Calculated properties

Within TM, a neutral Zn vacancy in CrCo2Zn2 (I4/mmm) (25-atom cell, from the pure elements) (remark: doubtful: it includes the strain energy of another functional's geometry) is found to have a defect formation enthalpy ΔH_f of 1.71 eV.
Li4CaSc3 (Cmmm) was studied in HSE, where its calculated E_gap equals 0.00 eV.
The (100) surface of HfGeSi2O8 (Cmm2) (9.2 Å film) was studied in r²SCAN, where its CBM depth below vacuum equals 5.62 eV.
Within HSE, Li(i)⁰ in RbHgTlCl6 (P312) (simulation box of 27 atoms) (remark: doubtful) is found to have a net spin magnetic moment per cell of 1 μ_B.
Within GFN1-xTB (tight binding), a nanosheet of TiS2 is found to have a N(E) within ~0.4 eV of E_F of 0.744 states/eV per atom.
Within BLYP, Sb(Te) (site 1 of 3) in MgCd5Te6 (P-4m2) (1 out of 12) (remark: doubtful: it includes the strain energy of another functional's geometry) is found to have a ΔE_sub of 1.55 eV.
A neutral Nb vacancy in TiTa2NbMo4 (R-3m) (32-atom cell) was studied in rev-vdW-DF2, where its N(E) within ~0.4 eV of E_F equals 0.966 states/eV per atom.
A neutral C interstitial in YCu4Ga8 (C2/m) (26-atom cell) was studied in HSE12s, where its N(E) within ~0.4 eV of E_F equals 0.223 states/eV per atom.
Y3SbO6 (R-3) was studied in r²SCAN, where its electron effective mass equals 2.79 mₑ.
Within HSE, a (100)-oriented film of LaAu3Al3 (~9 Å thick, indexed on the ordered crystal's axes, outermost Al replaced by In) is found to have a N(E) within ~0.2 eV of E_F of 0.459 states/eV per atom.
In substituting for V in UV2O6 (P-31m) (1 in 6) was studied in HISS, where its net spin magnetic moment per cell equals 10 μ_B and its largest atomic spin magnetic moment equals 1.441 μ_B.
The (010) surface of AgF2 (Pbcn) (10.6 Å film) was studied in GGA-PBEsol, where its surface energy equals 0.78 J/m².
Ca substituting for Sr in SrAuAg (Pnma) (1 in 8) was studied in r²SCAN+SOC (remark: doubtful: it includes the strain energy of another functional's geometry), where its ΔE_sub equals 0.10 eV.
Within HSE, a sheet of AcPtI (remark: doubtful: differences from other cells or methods may come from unequal k-meshes, smearings or other settings) is found to have a vertical distance between the top and bottom atoms of 8.333 Å.
The (110) face of Heusler HfNi2Al (Fm-3m) (thickness t = 6.4 Å) was studied in CHGNet 0.3.0 (machine-learned potential), where its surface energy equals 1.16 J/m².
Within DFT-LDA, the (11-20) surface of 2H-YCuO2 (P63/mmc) (7.0 Å film) (remark: doubtful: it includes the strain energy of another functional's geometry) is found to have a surface energy of 1.14 J/m².